DFT results

## O-site N with added F close to the a-SiO2/a-InGaZnO4 interface, depth in a-InGaZnO4 = 6.5 Å, relative to interface 1
HSE06 hybrid DFT results
remark: one site in one model; includes a wider rearrangement of the stack; an unsure charge correction; not checked against measurements
binding energy (positive if bound) relative to a free F atom (charge +4 before and after): 3.10 eV
binding energy (positive if bound) relative to a free F atom (charge +3 before and after): 3.87 eV
binding energy (positive if bound) relative to a free F atom (charge +2 before and after): 3.46 eV

## In-site Al with added F close to the a-HfO2/a-In2O3 interface, depth in a-In2O3 = 0.3 Å, relative to interface 1
r2SCAN meta-GGA results
remark: one site in one model; its depth differs with its charge; not checked against measurements
binding energy (positive if bound) relative to a free F atom (charge 0 before and after): 2.30 eV
binding energy (positive if bound) relative to a free F atom (Fermi level at the VBM of amorphous In2O3): 2.30 eV

## Si dangling bond (backed by two Si and one O) with added F near the interface of Al-doped HfO2/SiO2 on Si(001), 0.6 Å into the silicon from its upper (001) interface with SiO2 (interface 1)
HSE06 hybrid DFT results
remark: one site in one model; the site was built around H, so may be tight; a lower structure may be missing; not checked against measurements
binding energy (positive if bound) relative to a free F atom (charge 0 before and after): 6.15 eV
binding energy (positive if bound) relative to a free F atom (Fermi level at the VBM of Si): 5.85 eV
binding energy (positive if bound) relative to a free F atom (Fermi level at mid-gap of Si): 6.15 eV
binding energy (positive if bound) relative to a free F atom (Fermi level at the CBM of Si): 6.15 eV

## C on Si's site with added F near the interface of nitrided SiO2 on the polar faces of 4H-SiC, 3.2 Å into 4H-SiC from interface 1, Si face (0001) of 4H-SiC against nitrided SiO2
HISS results
remark: one site in one model; not checked against measurements
binding energy (positive if bound) relative to a free F atom (charge 0 before and after): 1.77 eV
binding energy (positive if bound) relative to a free F atom (charge -1 before and after): 1.82 eV
binding energy (positive if bound) relative to a free F atom (Fermi level at mid-gap of 4H-SiC): 1.77 eV
binding energy (positive if bound) relative to a free F atom (Fermi level at the CBM of 4H-SiC): 1.82 eV

## V_O with added F near the a-Al2O3/a-SiO2 interface, depth in a-SiO2 = 0.5 Å, relative to interface 1
r2SCAN meta-GGA results
remark: one site in one model; not checked against measurements
binding energy (positive if bound) relative to a free F atom (charge 0 before and after): 4.07 eV

## O vacancy plus F close to the interface between amorphous Al2O3 and β-phase Ga2O3(-201), 6.0 Å deep, β-Ga2O3 side of interface 1
HISS results
remark: one site in one model; not checked against measurements
binding energy (positive if bound) relative to a free F atom (charge +1 before and after): 6.57 eV
binding energy (positive if bound) relative to a free F atom (Fermi level at the VBM of β-Ga2O3): 2.25 eV
binding energy (positive if bound) relative to a free F atom (Fermi level at mid-gap of β-Ga2O3): 4.92 eV
binding energy (positive if bound) relative to a free F atom (Fermi level at the CBM of β-Ga2O3): 4.82 eV

## O dangling bond (backed by one Si) with added F near the interface of SiO2 on Si(001) (model 2), depth in a-SiO2 = 3.8 Å, relative to interface 2
r2SCAN meta-GGA results
remark: one site in one model; its depth differs with its charge; the site was built around H, so may be tight; a lower structure may be missing; the passivant doesn't stay bonded at the defect; the defect moves or rebonds away from this site; not checked against measurements
binding energy (positive if bound) relative to a free F atom (charge -1 before and after): 3.03 eV
binding energy (positive if bound) relative to a free F atom (Fermi level at the VBM of Si): 3.03 eV
binding energy (positive if bound) relative to a free F atom (Fermi level at mid-gap of Si): 3.03 eV
binding energy (positive if bound) relative to a free F atom (Fermi level at the CBM of Si): 3.03 eV

## Si dangling bond (backed by two Si and one Ge) with added F near the interface of HfO2/SiO2 on Si0.5Ge0.5(001) strained to Si, 0.6 Å deep in Si0.5Ge0.5 from interface 4, the bottom (001) face of Si0.5Ge0.5 in contact with SiO2
r2SCAN meta-GGA results
remark: one site in one model; the site was built around H, so may be tight; a lower structure may be missing; not checked against measurements
binding energy (positive if bound) relative to a free F atom (charge 0 before and after): 5.51 eV
binding energy (positive if bound) relative to a free F atom (Fermi level at the VBM of Si0.5Ge0.5): 5.51 eV
binding energy (positive if bound) relative to a free F atom (Fermi level at mid-gap of Si0.5Ge0.5): 5.39 eV
binding energy (positive if bound) relative to a free F atom (Fermi level at the CBM of Si0.5Ge0.5): 5.18 eV

## V_O with added F near the a-HfO2/a-Al2O3 interface, depth in a-Al2O3 = 5.0 Å, relative to interface 1
r2SCAN meta-GGA results
remark: one site in one model; includes a wider rearrangement of the stack; an unsure charge correction; not checked against measurements
binding energy (positive if bound) relative to a free F atom (charge +1 before and after): 7.14 eV

## an O vacancy with added F near the interface of amorphous Al2O3 on bixbyite In2O3(001), 0.0 Å into the amorphous Al2O3 from interface 2
HISS results
remark: one site in one model; includes a wider rearrangement of the stack; a lower structure may be missing; not checked against measurements
binding energy (positive if bound) relative to a free F atom (Fermi level at the VBM of bixbyite In2O3): 2.69 eV
binding energy (positive if bound) relative to a free F atom (Fermi level at mid-gap of bixbyite In2O3): 4.47 eV

## an N dangling bond (backed by two Ga and one Al) with added F near the interface of SiO2 on the polar faces of Al0.25Ga0.75N, 1.1 Å into the Al0.25Ga0.75N from interface 2, the N face, (000-1), of Al0.25Ga0.75N against SiO2
HSE06 hybrid DFT results
remark: one site in one model; the site was built around H, so may be tight; a lower structure may be missing; the passivant doesn't stay bonded at the defect; the defect moves or rebonds away from this site; not checked against measurements
binding energy (positive if bound) relative to a free F atom (charge -1 before and after): 1.75 eV
binding energy (positive if bound) relative to a free F atom (Fermi level at the CBM of Al0.25Ga0.75N): 3.09 eV

## V_O with added F near the a-La2O3/a-SiO2 interface, depth in a-La2O3 = 1.8 Å, relative to interface 1
HISS results
remark: one site in one model; not checked against measurements
binding energy (positive if bound) relative to a free F atom (charge 0 before and after): 7.32 eV
binding energy (positive if bound) relative to a free F atom (Fermi level at the CBM of amorphous La2O3): 7.78 eV